DFT results

[r2SCAN+U] FeNF3 (I41md): E(lowest non-FM order) − E(FM) = -85 meV per magnetic atom
[r2SCAN+rVV10] CaGeI4 (C2/m): E_form = -1.07 eV atom⁻¹
[r2SCAN+D4] Bi2HgO2S2 (C2/m): E_form = -0.86 eV atom⁻¹
[HSEsol] Cs2CaBr4 (I4/mmm): calculated E_g^dir = 5.62 eV, volumetric mass density = 3.69 g/cm3, decomposition energy (negative if stable) = 3 meV per atom
[DFT-PBE] Tl2Lu2CdTe5 (P3m1): average volume per atom = 34.8 A^3/atom
[DFT-r2SCAN] Mn2Co3Ge (P-3m1): E_form = -0.23 eV atom⁻¹
[r2SCAN+U] Ba3Fe3O7 (P4/mmm) (remark: the magnetic order is undecided): net magnetization = 0.00 μ_B/atom
[DFT-PBE] Li5NiN2 (P-3m1): calculated energy gap = 0.00 eV
[DFT-r2SCAN] LaBe2Si2 (I4/mmm): average volume per atom = 16.1 A^3/atom
[r2SCAN+rVV10] ilmenite NaBiO3 (R-3): shear elastic modulus = 33 GPa, Young's modulus (Y) = 87 GPa
[DFT-r2SCAN] NaBiZnO4 (Pc): volumetric mass density = 6.00 g/cm3, cohesive energy = 3.56 eV atom⁻¹
[DFT-r2SCAN] α-LiNbWO6: net magnetization = 0.00 μ_B/atom
[rev-vdW-DF2] TlLuHgSe3 (P-1): decomposition energy (negative if stable) = 23 meV per atom
[DFT-r2SCAN] LuScFeNi6 (R-3m): calculated energy gap = 0.00 eV
[r2SCAN+rVV10] LiBa2SrN (Cmcm): volumetric mass density = 3.33 g/cm3, cohesive energy = 2.96 eV atom⁻¹
[DFT-r2SCAN] U5BP2S2 (R-3m): average volume per atom = 21.7 A^3/atom